{"compound": "freestanding (101)-oriented ZrO2 thin film 8 cation layers thick, cut from the ferroelectric orthorhombic Pca2_1 phase", "system": "ε_biaxial = -3%, 1 OH⁻(ads) on P+ and 1 H⁺(ads) on P− per cell of area 35 Å², polar axis ∥ [001]", "method": "one-shot HSE06 on r²SCAN+rVV10 orbitals and geometries", "remark": "this method missed its lab check; sensitive to the arrangement of H; the k-mesh can miss a band edge", "bulk-referenced ionization potential of the positively polarized surface [eV]": 7.08, "bulk-referenced IP on the negative side of the polarization [eV]": 7.15}
{"compound": "a free-standing (100) film of 6 cation layers cut from non-polar orthorhombic (Pbcn) HfO2", "system": "indexed on a 4.9 × 5.7 × 5.2 Å cell, with 1 × (O replaced by NH) on each face per 30 Å² cell", "method": "HSE06 on r²SCAN+rVV10 geometries", "remark": "not checked against measurements; sensitive to the arrangement of H; the k-mesh can miss a band edge", "two-surface average ionization energy (IE) [eV]": 6.86, "mean of the top- and bottom-surface EAs [eV]": 1.67, "computed band gap (counting any surface states) [eV]": 5.18}